Calculated properties

When a C atom (bonded to H and 2 C, and to Ga of the surface) of intact adsorbed acetylacetone (enol) on clean GaN(10-10) slab (coverage 1.01 per nm²) is calculated with HSE06 ΔSCF on r²SCAN+rVV10 geometries (remark: its lab check passed, but had no case like this; at best metastable, as a reacted form is lower), the C 1s BE (vs. E_vac of the adsorbate-free surface, one-point calibration to experiment) is 289.25 eV.
When a C atom (bonded to 3 H and N; C-N 1.45 Å; one of 6 alike) of intact adsorbed Hf(NMe2)4 on MgO(111) (hydroxylated, bridging OH: 13.1 nm⁻²) (coverage 1.09 per nm²) is calculated with HSE06 ΔSCF on r²SCAN+rVV10 geometries (remark: its lab check passed, but had no case like this), the C 1s BE (vs. E_vac of the adsorbate-free surface, one-point calibration to experiment) is 289.07 eV.
When a C atom (in C9H24N3Zr; bonded to 3 H and N; one of 3 alike) of the adsorbed product of the step O-H* + Zr(NEtMe)4 → O-Zr(NEtMe)3* + HNEtMe on hydroxylated hexagonal La2O3(0001) with a surface OH concentration of 10.0 × 10¹⁴ cm⁻² (coverage 0.83 per nm²) is calculated with PBEsol ΔSCF on r²SCAN+rVV10 geometries (remark: its lab check passed, but had no case like this; one of several forms of this termination; the surface is metastable, as it has a lower form; the product may have lower forms; a little less sure, as it converged slowly), the C 1s BE (vs. E_vac of the adsorbate-free surface, one-point calibration to experiment) is 289.23 eV.
We ran r²SCAN ΔSCF on r²SCAN+rVV10 geometries on a C atom (bonded to 2 H, N and C; C-N 1.47 Å, C-C 1.52 Å; one of 5 alike) of intact adsorbed Hf(NEt2)4 on bare Mo(110) (coverage 0.65 per nm²) (remark: its lab check passed, but had no case like this) and found that its C 1s core-level binding energy (CLBE, Fermi-level reference, aligned to one measured peak) is 285.67 eV.
When a C atom (in C2H5O; bonded to 3 H and C) of reacted EtOH (split into C2H5O (on Y) and H (on O)) on bixbyite Y2O3 exposing an adsorbate-free (111) plane (coverage 0.52 per nm²) is calculated with r²SCAN ΔSCF on r²SCAN+rVV10 geometries (remark: its lab check passed, but had no case like this; other products may be lower), the C 1s BE (vs. E_vac of the adsorbate-free surface, one-point calibration to experiment) is 290.19 eV.
We ran r²SCAN ΔSCF on r²SCAN+rVV10 geometries on a C atom (in C7H9O3Ru; bonded to 3 C and Ru) of the adsorbed product of the step O-Ru(EtCp)* + O3 → O-Ru(EtCpO3)* (earlier: Ru(EtCp)(dmpd) binds at O-H and loses dmpd as Hdmpd; dmpd = 2,4-dimethylpentadienyl) on α-cristobalite SiO2(101) with 4.9 single silanols per nm² (coverage 0.61 per nm²) (remark: its lab check passed, but had no case like this; the product may have lower forms) and found that its C 1s BE (vs. E_vac of the adsorbate-free surface, one-point calibration to experiment) is 290.18 eV.
When a C atom (bonded to H and 2 C; C-C 1.38 to 1.48 Å) of intact adsorbed Pt(MeCp)Me3 on bare Ge(100), with buckled dimers (p(2×2)) (coverage 0.78 per nm²) is calculated with HSE06 ΔSCF on r²SCAN+rVV10 geometries (remark: its lab check passed, but had no case like this; partly dissociated, with a bond stretched by over 18%; at best metastable, as a reacted form is lower; less sure, as electrons probably drifted into a level that the hole pulls down), the C 1s BE (vs. E_vac of the adsorbate-free surface, one-point calibration to experiment) is 289.27 eV.
When a C atom (bonded to 2 H, N and C; one of 6 alike) of intact adsorbed Ta(NtBu)(NEt2)3 on adsorbate-free Ru (0001) facet (coverage 0.63 per nm²) is calculated with r²SCAN ΔSCF on r²SCAN+rVV10 geometries (remark: its lab check passed, but had no case like this), the C 1s core-level binding energy (CLBE, Fermi-level reference, aligned to one measured peak) is 285.52 eV.
We ran PBEsol ΔSCF on r²SCAN+rVV10 geometries on a C atom (in C11H10Co2O5; bonded to O and Co; one of 4 alike) of the adsorbed product of the step CCTBA → CO* + C11H10Co2O5* (CCTBA dissociates at its Co-C bond) on bare (-111) surface of monoclinic HfO2 (coverage 0.76 per nm²) (remark: its lab check passed, but had no case like this; the product may have lower forms; less sure, as electrons probably drifted into a level that the hole pulls down) and found that its C 1s BE (vs. E_vac of the adsorbate-free surface, one-point calibration to experiment) is 292.60 eV.
We ran PBEsol ΔSCF on r²SCAN+rVV10 geometries on a C atom (bonded to O and 2 C, and to Cu of the surface; one of 2 alike) of intact adsorbed acetylacetone (enol) on adsorbate-free Cu (100) facet (coverage 0.99 per nm²) (remark: its lab check passed, but had no case like this) and found that its C 1s core-level binding energy (CLBE, Fermi-level reference, aligned to one measured peak) is 285.21 eV.
When a C atom (bonded to 3 H and N; one of 6 alike) of intact adsorbed In(NMe2)3 on hydroxyl-covered (0001) face of alpha-Al2O3 bearing 15.3 bridged OH groups per square nanometre (coverage 0.73 per nm²) is calculated with r²SCAN ΔSCF on r²SCAN+rVV10 geometries (remark: its lab check passed, but had no case like this), the C 1s BE (vs. E_vac of the adsorbate-free surface, one-point calibration to experiment) is 289.96 eV.
We ran HSE06 ΔSCF on r²SCAN+rVV10 geometries on a C atom (bonded to 2 N, and to Ti of the surface) of intact adsorbed 1,3-dimethylimidazol-2-ylidene on hydroxylated (001) surface of anatase TiO2 with 4.7 terminal OH groups per nm² (coverage 0.78 per nm²) (remark: the real surface's full reconstruction is left out; at best metastable, as a reacted form is lower) and found that its C 1s BE (vs. E_vac of the adsorbate-free surface, one-point calibration to experiment) is 291.27 eV.
When a C atom (bonded to H and 2 C, and to Si of the surface) of intact adsorbed Ru(EtCp)2 on clean NiSi(010) (Pnma setting, b the shortest axis) (coverage 0.44 per nm²) is calculated with PBEsol ΔSCF on r²SCAN+rVV10 geometries (remark: its lab check passed, but had no case like this; the thin slab distorts; the surface is metastable, as it has a lower form; partly dissociated, with a bond stretched by over 18%), the C 1s core-level binding energy (CLBE, Fermi-level reference, aligned to one measured peak) is 284.27 eV.
We ran r²SCAN ΔSCF on r²SCAN+rVV10 geometries on a C atom (in C11H10Co2O5; bonded to 2 C and 2 Co) of the adsorbed product of the step CCTBA → CO* + C11H10Co2O5* (CCTBA dissociates at its Co-C bond) on adsorbate-free Pt (111) facet (coverage 0.94 per nm²) (remark: its lab check passed, but had no case like this; the program warned about the relaxation's electronic state; the product may have lower forms) and found that its C 1s core-level binding energy (CLBE, Fermi-level reference, aligned to one measured peak) is 283.30 eV.
When a C atom (in C5H7NiO2; bonded to O and 2 C; one of 2 alike) of the adsorbed product of the step Si-H* + Ni(acac)2 → Si-Ni(acac)* + Hacac on hydrogen-passivated Si(100)-2×1 surface with a single H on every dimer atom (coverage 0.85 per nm²) is calculated with PBEsol ΔSCF on r²SCAN+rVV10 geometries (remark: its lab check passed, but had no case like this; the product may have lower forms; less sure, as electrons probably drifted into a level that the hole pulls down), the C 1s BE (vs. E_vac of the adsorbate-free surface, one-point calibration to experiment) is 290.70 eV.
We ran r²SCAN ΔSCF on r²SCAN+rVV10 geometries on a C atom (bonded to 2 H, C and S) of intact adsorbed EtSH on bixbyite In2O3 exposing an adsorbate-free (111) plane (coverage 0.56 per nm²) (remark: its lab check passed, but had no case like this; at best metastable, as a reacted form is lower) and found that its C 1s BE (vs. E_vac of the adsorbate-free surface, one-point calibration to experiment) is 291.27 eV.
We ran r²SCAN ΔSCF on r²SCAN+rVV10 geometries on a C atom (bonded to 3 H and O; one of 4 alike) of intact adsorbed Hf(OMe)4 on hydroxylated monoclinic ZrO2(-111), with 4.5 bridging OH per nm² (coverage 0.75 per nm²) (remark: its lab check passed, but had no case like this; a bond of the surface opens) and found that its C 1s BE (vs. E_vac of the adsorbate-free surface, one-point calibration to experiment) is 291.28 eV.
We ran r²SCAN ΔSCF on r²SCAN+rVV10 geometries on a C atom (in C4H10Al; bonded to 3 H and C; 4.0 Å above the adsorbate-free surface's top heavy atom) of reacted AlEt3 (split into C4H10Al (on O) and C2H5 (on Zn)) on (0001)-oriented wurtzite-phase ZnO, surface-hydroxylated to 5.6 bridging OH groups/nm² (coverage 0.92 per nm²) (remark: its lab check passed, but had no case like this; the slab has an unscreened polarization field; the slab's own field lowers the top's lines by roughly 0.2 eV against the substrate's; other products may be lower) and found that its C 1s BE (vs. E_vac of the adsorbate-free surface, one-point calibration to experiment) is 287.94 eV.
We ran PBEsol ΔSCF on r²SCAN geometries on a C atom (bonded to 5 Ti at 2.01 to 2.13 Å; 2.1 Å from the defect's centre; 2.0 Å into the electrode from the electrode's outer plane) at a Ti vacancy (in the electrode's outer plane) in a stack of monoclinic HfO2(001) slab confined between the (001) faces of two Ti3AlC electrodes (remark: atoms' shifts narrowly missed their lab check; one small model of the interface; atoms move off their sites; the stack's own moments are left out) and found that its C 1s XPS peak position in binding energy (E_F = 0, calibrated to one measured peak) is 282.05 eV, its C 1s binding energy shift with respect to the average peak position within the electrode without the defect is -0.30 eV, its initial-state part of ΔE_B(C 1s) w.r.t. the mean E_B of interior electrode sites with the defect absent is -0.17 eV and its C 1s final-state shift vs. the mean peak position in the electrode interior in the absence of the defect is -0.13 eV.
When a C atom (in C6H14N; bonded to H, N and 2 C; C-N 1.51 Å, C-C 1.53 Å) of the adsorbed product of the step SiH3(NiPr2) → SiH3* + NiPr2* on W(110), with half a layer of O in threefold hollows (2×1) (coverage 0.88 per nm²) is calculated with PBEsol ΔSCF on r²SCAN+rVV10 geometries (remark: its lab check passed, but had no case like this; the product may have lower forms), the C 1s core-level binding energy (CLBE, Fermi-level reference, aligned to one measured peak) is 285.03 eV.
We ran PBEsol ΔSCF on r²SCAN+rVV10 geometries on a C atom (bonded to 3 H and Si; one of 3 alike) of intact adsorbed SiMe3Cl on bare InP(110) (coverage 0.68 per nm²) (remark: its lab check passed, but had no case like this) and found that its C 1s BE (vs. E_vac of the adsorbate-free surface, one-point calibration to experiment) is 289.87 eV.
When a C atom (in C4F2; bonded to C, and to 4 Ta of the surface) of reacted hexafluorobutadiene (split into 4 × F (on Ta) and C4F2 (on Ta)) on adsorbate-free Ta (110) facet (coverage 0.81 per nm²) is calculated with PBEsol ΔSCF on r²SCAN+rVV10 geometries (remark: its lab check passed, but had no case like this; other products may be lower), the C 1s core-level binding energy (CLBE, Fermi-level reference, aligned to one measured peak) is 283.31 eV.
We ran RPBE ΔSCF on r²SCAN+rVV10 geometries on a C atom (bonded to H and 2 C, and to Rh of the surface; one of 3 alike) of intact adsorbed Pt(MeCp)Me3 on bare Rh(111) (coverage 1.01 per nm²) (remark: its lab check passed, but had no case like this; partly dissociated, with a bond stretched by over 18%) and found that its C 1s core-level binding energy (CLBE, Fermi-level reference, aligned to one measured peak) is 283.77 eV.
We ran HSE06 ΔSCF on r²SCAN+rVV10 geometries on a C atom (in C3H9Si; bonded to 3 H and Si; one of 3 alike) of reacted SiMe3Cl (split into C3H9Si (on O) and Cl (on Ga)) on hydroxylated β-Ga2O3(010) surface with 5.8 terminal and 5.8 bridging OH groups per nm² (coverage 0.73 per nm²) (remark: its lab check passed, but had no case like this; other products may be lower) and found that its C 1s BE (vs. E_vac of the adsorbate-free surface, one-point calibration to experiment) is 289.44 eV.
We ran RPBE ΔSCF on r²SCAN+rVV10 geometries on a C atom (in CH3Ga; bonded to 3 H and Ga) of reacted GaMe3 (split into CH3Ga (on Pd) and 2 × CH3 (on Pd)) on adsorbate-free Pd (111) facet (coverage 0.95 per nm²) (remark: its lab check passed, but had no case like this; other products may be lower) and found that its C 1s core-level binding energy (CLBE, Fermi-level reference, aligned to one measured peak) is 283.66 eV.
When a C atom (in C11H10Co2O5; bonded to O and 2 Co) of the adsorbed product of the step CCTBA → CO* + C11H10Co2O5* (CCTBA dissociates at its Co-C bond) on clean TiN(100) slab (coverage 0.86 per nm²) is calculated with r²SCAN ΔSCF on r²SCAN+rVV10 geometries (remark: its lab check passed, but had no case like this; the product may have lower forms), the C 1s core-level binding energy (CLBE, Fermi-level reference, aligned to one measured peak) is 286.01 eV.
We ran PBEsol ΔSCF on r²SCAN+rVV10 geometries on a C atom (in C2H6Al; bonded to 3 H and Al) of reacted AlHMe2 (split into C2H6Al (on Si and Ti) and H (on Si and Ti)) on clean C54-TiSi2(001) slab (coverage 0.64 per nm²) (remark: its lab check passed, but had no case like this; the thin slab distorts; the surface is metastable, as it has a lower form; other products may be lower) and found that its C 1s core-level binding energy (CLBE, Fermi-level reference, aligned to one measured peak) is 284.17 eV.
We ran r²SCAN ΔSCF on r²SCAN+rVV10 geometries on a C atom (bonded to 3 H and Si; one of 3 alike) of intact adsorbed SiMe3(OMe) on TaN(100) (cubic, clean, distorted) (coverage 0.65 per nm²) (remark: its lab check passed, but had no case like this; the thin slab distorts; the surface is metastable, as it has a lower form; the slab is probably too thin, so it may be 0.4 eV off; at best metastable, as a reacted form is lower; a charge-transfer final state, so the main line may lie higher) and found that its C 1s core-level binding energy (CLBE, Fermi-level reference, aligned to one measured peak) is 286.17 eV.
We ran r²SCAN ΔSCF on r²SCAN+rVV10 geometries on a C atom (in C6H18N3Ti; bonded to 3 H and N; one of 6 alike) of reacted Ti(NMe2)4 (split into C6H18N3Ti (on N and Si) and C2H6N (on Si)) on pristine β-Si3N4(0001) (coverage 0.67 per nm²) (remark: its lab check passed, but had no case like this; the surface is metastable, as it has a lower form; other products may be lower) and found that its C 1s BE (vs. E_vac of the adsorbate-free surface, one-point calibration to experiment) is 291.10 eV.
We ran PBEsol ΔSCF on r²SCAN+rVV10 geometries on a C atom (in C4H13N2OZr; bonded to 3 H and N; one of 4 alike) of the adsorbed product of the step O-Zr(NMe2)3* + H2O → O-Zr(NMe2)2(OH)* + HNMe2 (earlier: Zr(NMe2)4 binds at O-H and loses NMe2 as HNMe2) on amorphous InGaZnO4 with 6.9 OH groups/nm² (coverage 0.86 per nm²) (remark: its lab check passed, but had no case like this; one small patch, and a learned potential made the glass; the surface is metastable, as it has a lower form; the product may have lower forms) and found that its C 1s BE (vs. E_vac of the adsorbate-free surface, one-point calibration to experiment) is 290.51 eV.
When a C atom (bonded to 3 H and N; one of 8 alike) of intact adsorbed Hf(NMe2)4 on unterminated 4H-SiC(11-20) surface (coverage 0.93 per nm²) is calculated with HSE06 ΔSCF on r²SCAN+rVV10 geometries (remark: its lab check passed, but had no case like this; partly dissociated, with a bond stretched by over 18%), the C 1s BE (vs. E_vac of the adsorbate-free surface, one-point calibration to experiment) is 291.56 eV and the ΔE_B(C 1s) relative to the substrate line is 3.66 eV.
When a C atom (bonded to 3 H and Si; one of 2 alike) of intact adsorbed SiMe2Cl2 on adsorbate-free Ir (111) facet (coverage 0.98 per nm²) is calculated with r²SCAN ΔSCF on r²SCAN+rVV10 geometries (remark: its lab check passed, but had no case like this; at best metastable, as a reacted form is lower), the C 1s core-level binding energy (CLBE, Fermi-level reference, aligned to one measured peak) is 283.92 eV.